DFT results

Q: What does DFT-PBE give for the (010) surface plane of Fe3 Ni2 (Fmmm) (3.8 Å thick)?
A: The work function φ is 4.7 eV.

Q: What does PBE+D3(BJ) give for a nanosheet of 2H-WSSe (N = 4 layers) (remark: doubtful)?
A: The work function φ is 3.3 eV.

Q: What does DFT-PBEsol give for the (111) surface plane of Au3 Cu1 (Pm3̄m) (4.6 Å thick) (remark: doubtful: the k-mesh, or the interpolation on it, may be too coarse)?
A: The work function φ is 5.2 eV.

Task: estimate the DFT-PBE result for a (100) slab of Ge1 Si1 W1 (thickness ~8 Å, Pd replacing the outermost Ge atoms).
Answer: work function φ 4.6 eV